Computed values

r2SCAN run on double perovskite LiLa2NbO6 (remark: doubtful) finished: hole conductivity effective mass (directional harmonic mean) = 2.430 m_e
LDA run on NaIF6 (space group R-3m) finished: hole conductivity effective mass (directional harmonic mean) = 3.159 m_e
r2SCAN run on MgZnPbCrO6 (space group R3) (remark: doubtful) finished: hole conductivity effective mass (directional harmonic mean) = 1.236 m_e
PBEsol run on indium gallium aluminum phosphide InGaAl3P5 (space group R3m), +3.6% biaxial strain in (0001), no Poisson relaxation finished: hole conductivity effective mass (directional harmonic mean) = 0.281 m_e, strain energy = 31.28 meV atom⁻¹, mean biaxial stress (tension positive) = 6.095 GPa
PBEsol run on indium sulfide (space group Cm) (remark: doubtful) finished: hole conductivity effective mass (directional harmonic mean) = 1.330 m_e
r2SCAN+D3(BJ) run on CsScH2P2O8 (space group P21/c) finished: hole conductivity effective mass (directional harmonic mean) = 2.652 m_e
HISS run on C6Al2Cl10N2S4 (space group P-1), under 4.5 GPa pressure (remark: doubtful) finished: hole conductivity effective mass (directional harmonic mean) = 5.384 m_e
PBEsol run on potassium lithium niobium sulfide KLiNb2S6 (space group R3) finished: hole conductivity effective mass (directional harmonic mean) = 0.651 m_e
r2SCAN run on Mg2GeO4 (space group Fd-3m), at 10 GPa finished: hole conductivity effective mass (directional harmonic mean) = 0.950 m_e
PBEsol run on LiScSeTe (space group R3m) finished: hole conductivity effective mass (directional harmonic mean) = 1.043 m_e
TPSS run on SrAgTeBr (space group P4/nmm) finished: hole conductivity effective mass (directional harmonic mean) = 0.597 m_e
rVV10 run on C8H7BrO2 (space group P-1), under 4 GPa pressure (remark: doubtful: two programs disagree under rVV10) finished: hole conductivity effective mass (directional harmonic mean) = 2.030 m_e